First-principles data

H-covered Ru(0001) (θ = 1 ML, fcc sites), surface Ru atom (bonded to 3 H and 9 Ru, and to I of the adsorbate; 0.1 Å above the adsorbate-free surface's top heavy atom; one of 3 alike) beside reacted SiI4 (split into I3Si (on Ru) and I (on Ru)), coverage 0.99 per nm² / RPBE ΔSCF on r2SCAN+rVV10 geometries (remark: its lab check passed, but had no case like this; other products may be lower) / Ru 3d5/2 core-level binding energy relative to E_F (calibrated against one experimental peak) 279.81 eV / Ru 3d5/2 binding energy shift relative to the substrate peak -0.19 eV
bare RuAl(110), surface Ru atom (bonded to 6 Al and 4 Ru, and to Cl of the adsorbate; level with the adsorbate-free surface's top heavy atom; one of 2 alike) beside reacted NbCl5 (split into Cl3Nb (on Al and Ru) and 2 × Cl (on Al and Ru)), coverage 1.00 per nm² / RPBE ΔSCF on r2SCAN+rVV10 geometries (remark: its lab check passed, but had no case like this; its calibration, in a metal, may not carry over; other products may be lower) / Ru 3d5/2 core-level binding energy relative to E_F (calibrated against one experimental peak) 278.70 eV